When an ordered alloy with Se substituting for 1 of 16 Ge atoms in Ge (Fd-3m) (charge-neutral Ge15Se cell with F-43m symmetry, sheared on the (111) plane in the [11-2] direction, remaining stresses relaxed to zero) is calculated with DFT (PBEsol) (remark: not checked against measurements; earlier instabilities weren't tested), the ideal shear strength τ_max (first peak of true stress vs. strain) is 3.23 GPa, the engineering shear strain γm corresponding to the stress maximum is 29.9 % and the relative change in theoretical shear strength compared with the undoped material is -31.7 %.